Simulation summary

When the (2-1-13) surface of NaLiZr4N6 (P3112) is calculated with r2SCAN meta-GGA, the surface energy is 1.33 J/m².

When the (10-11) surface of ScNbN2 (P63/mmc) is calculated with DFT (PBEsol), the surface energy is 2.66 J/m².

When the (011) surface of LaYO₃ (Ibca) is calculated with r2SCAN meta-GGA, the surface energy is 1.07 J/m².

When the (101) surface of LaPrNi₈Ru₂ (Pmm2) is calculated with r2SCAN meta-GGA, the surface energy is 1.62 J/m².

We ran r2SCAN meta-GGA on the (011̄8) surface of YRh₃ (R3̄m) and found that its surface energy is 1.95 J/m².

When the (123̄2) surface of BaAg₃ZnTa₃O₁₂ (R3̄) is calculated with r2SCAN meta-GGA, the surface energy is 0.84 J/m².

When the (001) surface of Rh₄GeB (Pnma) is calculated with r2SCAN meta-GGA, the surface energy is 1.65 J/m².

We ran r2SCAN meta-GGA on the (101̄0) surface of Pt₂In₃ (P3̄m1) and found that its surface energy is 0.98 J/m².